Calculated properties

crystal & symmetry & functional & result \\
\hline
tetragonal Rb₄V₃F₁₀ & I4/mmm, tetragonal & r2SCAN+U & average Rb Bader charge 0.90 e; average V Bader charge 1.61 e; average F Bader charge -0.84 e \\
monoclinic C₆H₆BrN₅ & P2₁, monoclinic & r2SCAN+rVV10 & average C Bader charge 0.36 e; average H Bader charge 0.27 e; average N Bader charge -0.62 e; average Br Bader charge -0.72 e \\
Ca3Ni2Si3 & Cmcm & r²SCAN & average Ca Bader charge 1.34 e; average Ni Bader charge -0.96 e; average Si Bader charge -0.70 e \\
cubic LiBa₂Pb₆ & Fm3̄m, cubic & r²SCAN & average Li Bader charge 0.87 e; average Ba Bader charge 1.18 e; average Pb Bader charge -0.54 e \\